the gas-phase dissociative electron attachment e⁻ + CHClI → CHCl + I⁻
functional: r2SCAN-D4//ωB97X-D3(BJ)
remark: not checked against measurements; a ground state's spin is unsure
thermochemical threshold Eth(0 K): -0.49 eV

the gas-phase reaction SeH(OEt) → Se + EtOH
functional: PBE0-D3(BJ)
remark: not checked against measurements; the products need a change of spin
ΔH‡ (298 K), one step: 164.0 kJ/mol
one-step activation entropy at 298 K and 1 bar: -4 J/(mol K)

gaseous ZrCl4(NHMe2)⁻, doublet, anion of: tetrachloro(dimethylamine)zirconium
functional: ωB97X-D3(BJ)
Hirshfeld spin population on the dimethylamine ligand: 0.05

gas-phase reaction BH2Br → BBr + H2
functional: CCSD(T)//PBE0-D3(BJ)
remark: the same calculation in ωB97M-V missed its lab check on main-group barriers
enthalpy of activation at 298 K for a single step: 371.7 kJ/mol

TiN in Fm-3m, F migration by the interstitial mechanism
functional: r2SCAN+rVV10 on rescaled r2SCAN geometries
remark: not checked against measurements
Em (3D diffusion, without ZPE): 1.19 eV
3D diffusion barrier with r2SCAN zero-point correction: 1.16 eV

a-SiO2 (4.1 OH/nm²), band of the C-C stretch of CH bonded to two C (mixed with the skeletal bend at CH bonded to two C; bend of CH bonded to two C; the 4th highest in wavenumber of 4 such; one mode per cell) at the reacting site after the step O-H* + SiPh(OMe)3 → O-SiPh(OMe)2* + MeOH, in-plane cell area of 1.5 nm²
functional: rev-vdW-DF2
remark: such values missed their lab check in r2SCAN+rVV10; one small patch, and a learned potential made the glass; the product may have lower forms
ν̃_harm: 1025 1/cm

gas-phase reaction Al(CH3)3 + Si(O)(OSiH3)2 → Al(OSi(CH3)(OSiH3)2)(CH3)2, second reactant: a molecular model of a silanone, which is an Si=O; surface modeled: silica
functional: PW6B95-D3(BJ)//ωB97X-D3(BJ)
remark: not checked against measurements; the new group bends back onto the metal, which a surface may not allow
ΔH of reaction at 298 K: -371.2 kJ/mol

fluorinated α-Al2O3(0001), θ(F) = 15.3 nm⁻², reaction Al* + 3 F* + 3 H2O(g) → Al vacancy + Al(OH)3(g) + 3 HF(g) at a top Al atom (originally bonded to 3 O and 3 F), surface area of 1.37 nm² per cell
functional: r2SCAN+rVV10
remark: this method missed its lab check on which materials etch
overall energy of reaction per atom etched: 6.31 eV